- Zn2GeSiP4 (space group I-4): SevenNet-l3i5 (machine-learned potential) Hill shear modulus 33.15 GPa, Young's modulus (Voigt–Reuss–Hill average) 86.31 GPa, stiffness matrix element C11 101.8 GPa, stiffness matrix element C12 58.13 GPa, stiffness matrix element C13 57.41 GPa, stiffness matrix element C33 103.3 GPa
- BeZnSe₂ (space group P4̄m2, no. 115): LDA ε(0) 9
- Nb4AlSiN2 (space group P-6m2): HSE calculated band gap 0.0 eV
- VAg₃ (space group Pm3̄m, no. 221): HSE calculated band gap 0.0 eV
- InGa₅As₆ (space group P3m1, no. 156): r²SCAN formation energy -0.4 eV/atom
- ordered Sc₀.₂₅In₀.₅Al₀.₂₅N (space group Amm2, no. 38): PET-OMat-S (machine-learned potential) mean atomic volume 14 Å³/atom
- B₄N₂PAs (space group P3m1, no. 156), pressurized to 3 GPa: GGA-PBEsol mean atomic volume 9 Å³/atom
- Ga₆AlBi₇ (space group R3m, no. 160): GGA-PBEsol (remark: metallic, and in good metals electrons carry most of the heat; the lattice part leaves out scattering by electrons, so may be too high) lowest optical-branch frequency at the BZ center (negative for an imaginary mode) 17.60 1/cm, c-axis phonon thermal conductivity κph at room temperature 9.036 W/m-K
- ZrSe₂ (space group Pnma, no. 62): GGA-PBEsol (remark: without LO-TO splitting) highest phonon wavenumber at q = 0 (without LO–TO splitting) 256 1/cm
- L12 Ni3Ge (space group Pm-3m): rev-vdW-DF2 (remark: without LO-TO splitting) highest phonon wavenumber at q = 0 (without LO–TO splitting) 290 1/cm
- WSe3 (space group Pm-3m), +2.4% biaxial strain in the (001) plane, other dimensions held: SOGGA11 (remark: doubtful) E_strain 18.44 meV/atom
- Ta2GaC MAX phase (space group P63/mmc), +2.4% uniaxial strain along [1-100], other dimensions held: MACE-MPA-0 (machine-learned potential) (remark: without LO-TO splitting) highest phonon wavenumber at q = 0 (without LO–TO splitting) 540 1/cm
- Sc₄HfTaCo₆ (space group I4/mmm, no. 139): vdW-DF2 (remark: doubtful: it includes the strain energy of another functional's geometry) formation energy -0.4 eV/atom
- Ti₂GaN (space group P6₃/mmc, no. 194): PET-OMAD-S (machine-learned potential) mean atomic volume 13 Å³/atom
- chalcopyrite MgSiN₂, +1.5% uniaxial deformation along [110]: r²SCAN average transverse strain -0.556 %
- La₃Zn₂Ge (space group P4/mmm, no. 123): GGA-PBEsol N(E) within ~0.2 eV of EF 0.954 states/eV per atom, orientationally averaged unscreened plasma frequency 3.888 eV, in-plane Drude plasma frequency 4.102 eV, ωp ∥ c 3.418 eV, bulk resistivity × MFP, directional mean 13.87 10⁻¹⁶ Ω m², product of resistivity and electron mean free path in the ab plane 12.32 10⁻¹⁶ Ω m²